Calculated properties

[r2SCAN+rVV10] amorphous hydrogenated silicon carbide (a-SiC:H) containing 42 at.% hydrogen (Si40C44H60 model), reaction Si-C + HF → Si-F + H-C of one molecule with one Si-C bond, local environment of one typical 1.95 Å bond: 1 H and 3 C around the attacked Si, 4 Si around the leaving C, whose remaining bonds make 108°, 109° and 110° with that bond (remark: the glass is a bond-switching model): change in zero-point energy on forming the prereaction complex from the gas-phase molecule and the empty glass = 0.05 eV, ΔZPE of reaction (vs. free molecule + bare glass) = 0.12 eV
[r2SCAN+rVV10] hydrogenated amorphous silicon carbonitride (a-SiCN:H, 39 at.% H, Si36N22C28H54 cell), reaction Si-N + CH3OH → Si-OCH3 + H-N of one molecule with one Si-N bond, at one 1.77 Å bond chosen for its low-energy transition state, attacked Si coordinated by 2 N and 2 C, leaving N by 1 H and 2 Si at 116° and 118° to that bond (remark: the glass is a bond-switching model): change in zero-point energy on forming the prereaction complex from the gas-phase molecule and the empty glass = 0.05 eV